* intermetallic RhAl (No. 221), vacancy-mediated migration of Sc, occupying the Rh lattice site, associated with a missing Rh atom: RPBE on r2SCAN geometries (remark: not checked against measurements; may not be converged with the cell's size) binding energy of the solute–vacancy pair (positive values mean binding) 0.27 eV